First-principles data

Task: estimate the HSE06 (relaxed in HSE06) result for H interstitial in amorphous In-Sn-Zn-O (In:Sn:Zn = 4:1:1) (remark: a learned potential made the glass; not checked against measurements; only 5 of 18 sites gave a value; in r2SCAN it would probably ionise first at some sites; a larger cell would probably lower r2SCAN's barrier at most sites).
Answer: site-to-site standard deviation of the minimum single-hop barrier from metal-bound H to a hydroxyl, q = -1 0.34 eV